Simulation summary

Within LC-ωPBE-D3(BJ)/SMD//B3LYP-D4, the attack of aqueous F⁻, accompanied by NH4⁺, on SiGe (modeled by the Ge(SiH3)2(OH)-SiH3 cluster) with rupture of the Ge–Si bond (with 3 extra waters treated explicitly, 1 mol L⁻¹ preassembled etchant, direct pathway involving no adduct) (remark: this method missed its lab check; the change with temperature is unreliable; rough, as its top isn't a saddle; ωB97M-V's barriers for Ge and SiGe are far above those from measured etch rates) is found to have a log10 of the Eyring rate per bond in s⁻¹ (80 °C, 1 mol/L of preassociated etchant) of -12.7.

the aqueous Sn(OH)F2-OSn(OH)3 + H2O2 reaction (Sn–O cleaved, etchant O–O bond preserved, SnO2 cluster model) (extra explicit waters: 3, etchant: 1 M, path: new group binds to the metal first) was studied in LC-ωPBE-D3(BJ)/SMD//B3LYP-D4 (remark: this method missed its lab check; the change with temperature is unreliable; rough, as its top isn't a saddle; the metal has fewer neighbors than in many solids, so may react far more easily than its film; the metal may hold too few waters; ωB97M-V's barriers on metals are below measured ones; forms with a further bridge, which can be much lower, were left out), where its log10 of the Eyring rate per bond in s⁻¹ (80 °C, 1 mol/L of etchant) equals 4.0.

OH⁻-mediated Si–N bond breaking in the Si(OH)3-NHSiH3 cluster model of silicon nitride in water (no additional explicit waters, 1 M etchant, associative pathway) was studied in PBE0-D3(BJ)/SMD//B3LYP-D4 (remark: this method missed its lab check; the change with temperature is unreliable; with so few waters the barrier may be far off; ωB97M-V's Si-N barriers are far below those from measured etch rates), where its log10 of the Eyring rate per bond in s⁻¹ (80 °C, 1 mol/L of etchant) equals 2.1.

the aqueous cleavage of the Ge-O bond of GeH2(GeH3)-OH (a cluster model of germanium) by F⁻ (plus 3 explicit H2O, etchant conc. 1 M, proceeding associatively) was studied in LC-ωPBE-D3(BJ)/SMD//B3LYP-D4 (remark: this method missed its lab check; rough, as its top isn't a saddle), where its log10 of the Eyring rate per bond in s⁻¹ (25 °C, 1 mol/L of etchant) equals -2.9.

Within r²SCAN-D4/SMD//B3LYP-D4, the aqueous cleavage of the Si-Sb bond of Si(OH)3-SbH2 (a cluster model of antimony-doped silicon) by F⁻ (3 further explicit waters, etchant at 1 mol/L, associative path) (remark: this method missed its lab check; the change with temperature is unreliable) is found to have a log10 of the Eyring rate per bond in s⁻¹ (80 °C, 1 mol/L of etchant) of 6.0.

Within ωB97M-V/C-PCM//B3LYP-D4, the wet-etch step in which aqueous F⁻ breaks the Ge-O bond of the SiGe cluster model GeH2(SiH3)-OH (plus 3 explicit H2O, etchant conc. 1 M, proceeding associatively) (remark: this method missed its lab check; rough, as its top isn't a saddle) is found to have a log10 of the Eyring rate per bond in s⁻¹ (25 °C, 1 mol/L of etchant) of -2.8.

Within r²SCAN-D4/SMD//B3LYP-D4, F⁻-induced Ge-Ge bond breaking in GeH2(GeH3)-GeH3 (a germanium cluster model) in water (1 extra explicit H2O, 1 M etchant, direct path, no adduct) (remark: this method missed its lab check; the change with temperature is unreliable; with so few waters the barrier may be far off; ωB97M-V's barriers for Ge and SiGe are far above those from measured etch rates) is found to have a log10 of the Eyring rate per bond in s⁻¹ (80 °C, 1 mol/L of etchant) of -4.4.

Within LC-ωPBE-D3(BJ)/SMD//B3LYP-D4, the cleavage of the Al–Sb bond by HF in water for the AlCl2(H2O)-SbH2 cluster model of AlSb (extra explicit waters: 3, etchant: 1 M, path: new group binds to the metal first) (remark: this method missed its lab check; the change with temperature is unreliable; the metal has fewer neighbors than in many solids, so may react far more easily than its film; the metal may hold too few waters; ωB97M-V's barriers on metals are below measured ones) is found to have a log10 of the Eyring rate per bond in s⁻¹ (80 °C, 1 mol/L of etchant) of 6.7.

oxidation of the Si-H bond of SiH(GeH3)2-H (SiGe cluster model) by H2O2(aq) with HF(aq) (extra explicit H2O: 3, etchant: 1 M and preassociated, oxidation: multistep) was studied in LC-ωPBE-D3(BJ)/SMD//B3LYP-D4 (remark: this method missed its lab check; the change with temperature is unreliable), where its log10 of the Eyring rate per bond in s⁻¹ (80 °C, 1 mol/L of preassociated etchant) equals -12.9.

Within ωB97M-V/C-PCM//B3LYP-D4, the aqueous cleavage of the Si-H bond of SiH2(NH2)-H (a cluster model of hydrogen-rich nitride or polysilazane) by F⁻ (3 further explicit waters, etchant at 1 mol/L, associative path) (remark: this method missed its lab check; the change with temperature is unreliable) is found to have a log10 of the Eyring rate per bond in s⁻¹ (80 °C, 1 mol/L of etchant) of 2.1.

Within PBE0-D3(BJ)/SMD//B3LYP-D4, aqueous-phase rupture of the W–N linkage in WO2(OH)-NHWO2OH, a molecular model of surface-oxidised tungsten nitride, by HF together with H3O⁺ (1 M pre-complexed etchant, +3 explicit H2O, new metal-ligand bond forms first) (remark: this method missed its lab check; the change with temperature is unreliable; the metal has fewer neighbors than in many solids, so may react far more easily than its film; the metal may hold too few waters; ωB97M-V's barriers on metals are below measured ones; forms with a further bridge, which can be much lower, were left out) is found to have a log10 of the Eyring rate per bond in s⁻¹ (80 °C, 1 mol/L of preassociated etchant) of 8.7.

Within LC-ωPBE-D3(BJ)/SMD//B3LYP-D4, the aqueous cleavage of the Si-Br bond of Si(SiH3)3-Br (a cluster model of silicon after a halogen's etch) by HO2⁻ (keeping its O-O bond) (plus 3 explicit H2O, etchant conc. 1 M, proceeding associatively) (remark: this method missed its lab check; the change with temperature is unreliable; rough, as its top isn't a saddle) is found to have a log10 of the Eyring rate per bond in s⁻¹ (80 °C, 1 mol/L of etchant) of 8.5.